When CdAlInTe4 [I-4] is calculated with HSE06@PBE, the calculated E_gap is 1.86 eV. We ran LDA on Sb2S3 [Pnma] (uniaxial [010] strain of -1.5%) and found that its calculated E_gap is 1.05 eV. When unstrained Sb2S3 (Pnma) is measured, the band gap is 1.78 eV (298 K, direct). We ran GGA-PBEsol on Be3ZnO4 [I-42m] (+1.5% biaxial (001) strain at constant perpendicular cell length) and found that its calculated E_gap is 4.19 eV. We ran HSE06@PBE on a nanosheet of ZrNCl (isotropic in-plane strain of +2.4%) and found that its calculated E_gap is 2.92 eV.